Computed values

crystal & space group & method & remark & largest atomic magnetic moment [μB] & magnetic polarization J [T] & modulus of the electron spin polarization P(E$_{F}$) [%] & ferromagnetic stabilization energy relative to the lowest competing magnetic order [meV per magnetic atom] \\
\hline
NiBe & Pm-3m & r2SCAN meta-GGA & the magnetic order is undecided & 0.08 & 0.05 & 31 & 1 \\